Simulation summary

Q: What does DFT (LDA) give for the (001) surface of α-cristobalite SiO2 [P41212] (8.5 Å film)?
A: The surface energy is 2.29 J/m2.
In experiments on SiO2 (amorphous), the mean surface energy is 0.27 J/m² (surface enthalpy).

Q: What does DFT-PBE give for Pb₂TiBeCa (100) [P4/nmm, #129] (6.7 Å thick film)?
A: The surface energy is 0.64 J/m2.